{"formula": "rhombohedral Rh4Fe", "sg": "R-3m, no. 166", "xc": "r²SCAN", "density of states within about 0.2 eV of the Fermi level [states/eV per atom]": 1.180, "spin polarisation near the Fermi level [%]": -13.04, "largest spin moment on one atom [μB]": 3.049}
{"formula": "cubic ordered Cd0.75Hg0.25Se", "sg": "Pm-3m, no. 221", "xc": "r²SCAN", "density of states within about 0.2 eV of the Fermi level [states/eV per atom]": 0.174}
{"formula": "monoclinic SnReS4", "sg": "C2/m, no. 12", "case": "at 2 GPa", "xc": "LDA", "density of states within about 0.2 eV of the Fermi level [states/eV per atom]": 0.636, "largest spin moment on one atom [μB]": 0.000}
{"formula": "tetragonal ScMn2P2", "sg": "I4/mmm, no. 139", "xc": "optB88-vdW", "density of states within about 0.2 eV of the Fermi level [states/eV per atom]": 0.795, "spin polarisation near the Fermi level [%]": -28.36, "largest spin moment on one atom [μB]": 0.651}
{"formula": "orthorhombic ZrSiGe2", "sg": "Pmm2, no. 25", "xc": "PBEsol", "density of states within about 0.2 eV of the Fermi level [states/eV per atom]": 0.464}
{"formula": "trigonal PtCu3Al6", "sg": "P3m1, no. 156", "case": "(0001) biaxial strain, ε = +1.2%", "xc": "PBEsol", "density of states within about 0.2 eV of the Fermi level [states/eV per atom]": 0.287, "energy relative to the unstrained cell [meV/atom]": 3.423, "mean in-plane stress, positive in tension [GPa]": 2.915}
{"formula": "tetragonal CoAg2Cu", "sg": "P4/mmm, no. 123", "xc": "LDA", "density of states within about 0.2 eV of the Fermi level [states/eV per atom]": 0.952, "largest spin moment on one atom [μB]": 1.703}
{"formula": "BaPt2As", "sg": "I-42d", "xc": "OFR2", "density of states within about 0.2 eV of the Fermi level [states/eV per atom]": 0.296}
{"formula": "BaTiP2", "sg": "P4/nmm", "xc": "LDA", "density of states within about 0.2 eV of the Fermi level [states/eV per atom]": 0.116}
{"formula": "1T-NbSe2", "sg": "P-3m1", "case": "-2.4% uniaxial strain along [11-20]", "xc": "r2SCAN+rVV10", "density of states within about 0.2 eV of the Fermi level [states/eV per atom]": 0.551, "mean Fermi velocity [10⁵ m/s]": 4.866, "energy relative to the unstrained cell [meV/atom]": 4.908, "uniaxial stress, positive in tension [GPa]": -3.107}
{"formula": "trigonal Ta3TiC2Pb2", "sg": "P3m1, no. 156", "case": "lattice parameters set to Ta3TiC2Ge2 values", "xc": "optB86b-vdW", "density of states within about 0.2 eV of the Fermi level [states/eV per atom]": 0.373}
{"formula": "tetragonal Mg3NbAu4", "sg": "P4/mmm, no. 123", "case": "(001) biaxial strain, ε = +1%", "xc": "HSE06", "remark": "doubtful: the k-mesh, or the interpolation on it, may be too coarse", "density of states within about 0.2 eV of the Fermi level [states/eV per atom]": 0.366}
{"formula": "tetragonal W2RuPt", "sg": "P4/mmm, no. 123", "xc": "SCAN", "remark": "doubtful", "density of states within about 0.2 eV of the Fermi level [states/eV per atom]": 0.414}
{"formula": "tetragonal Pt3Ni", "sg": "P4/mmm, no. 123", "case": "[001] axis strained uniaxially by +0.8%", "xc": "r²SCAN", "density of states within about 0.2 eV of the Fermi level [states/eV per atom]": 0.809, "mean Fermi velocity [10⁵ m/s]": 4.928, "spin polarisation near the Fermi level [%]": -29.23, "largest spin moment on one atom [μB]": 1.066, "energy relative to the unstrained cell [meV/atom]": 0.542, "uniaxial stress, positive in tension [GPa]": 1.507}
{"formula": "Hg2CuTi-type Mn2CoGe", "xc": "r2SCAN-L", "remark": "doubtful", "density of states within about 0.2 eV of the Fermi level [states/eV per atom]": 0.636, "mean Fermi velocity [10⁵ m/s]": 1.837, "spin polarisation near the Fermi level [%]": 99.29, "largest spin moment on one atom [μB]": 3.009}
{"formula": "Sc4SnGeSe2", "sg": "P2/m", "xc": "r²SCAN", "density of states within about 0.2 eV of the Fermi level [states/eV per atom]": 0.228}
{"formula": "tetragonal AlW8", "sg": "I4/mmm, no. 139", "xc": "SG4", "density of states within about 0.2 eV of the Fermi level [states/eV per atom]": 0.546}
{"formula": "Sc4Bi3Te", "sg": "Cmmm", "xc": "r²SCAN", "density of states within about 0.2 eV of the Fermi level [states/eV per atom]": 0.348}
{"formula": "CaZn3In", "sg": "I4mm", "case": "+2% biaxial strain in the (100) plane", "xc": "PBEsol", "density of states within about 0.2 eV of the Fermi level [states/eV per atom]": 0.441, "energy relative to the unstrained cell [meV/atom]": 3.529, "mean in-plane stress, positive in tension [GPa]": 1.443}
{"formula": "rhombohedral Au2NiSn", "sg": "R3m, no. 160", "case": "sheared by +5.4% between the [1-100] and [0001] axes", "xc": "LDA", "density of states within about 0.2 eV of the Fermi level [states/eV per atom]": 0.550, "mean Fermi velocity [10⁵ m/s]": 6.085}
{"formula": "rhombohedral CoPd2PtTe6", "sg": "R-3, no. 148", "case": "at 1 GPa", "xc": "SOGGA", "density of states within about 0.2 eV of the Fermi level [states/eV per atom]": 0.466}
{"formula": "trigonal FeCoSi", "sg": "P3m1, no. 156", "xc": "PBEsol", "density of states within about 0.2 eV of the Fermi level [states/eV per atom]": 0.683, "spin polarisation near the Fermi level [%]": -21.86, "largest spin moment on one atom [μB]": 2.601}
{"formula": "PdPt3In4", "sg": "Im-3m", "case": "+0.75% uniaxial strain along [110]", "xc": "BLYP", "density of states within about 0.2 eV of the Fermi level [states/eV per atom]": 0.370}
{"formula": "monoclinic Mo2Cr2C3", "sg": "C2/m, no. 12", "case": "[010] axis strained uniaxially by +0.75%", "xc": "PBEsol", "density of states within about 0.2 eV of the Fermi level [states/eV per atom]": 0.660, "energy relative to the unstrained cell [meV/atom]": 0.639, "uniaxial stress, positive in tension [GPa]": 2.591}